Computed values

triclinic Cs2Sr4I9 in No. 2 was studied in hybrid DFT (HSE06), where its theoretical band gap equals 0.78 eV. Within hybrid DFT (HSE06), rhombohedral CaZrN2 in No. 166 is found to have a theoretical least direct gap of 2.13 eV. C6P2O5 in C2 was studied in r²SCAN+rVV10, where its formation energy equals -1.09 eV per atom. Within hybrid DFT (HSE06), monoclinic TlCuAu2S2 in No. 12 is found to have a theoretical least direct gap of 1.96 eV, a density of 7.09 g/cm³ and an energy above competing phases of -1 meV/atom.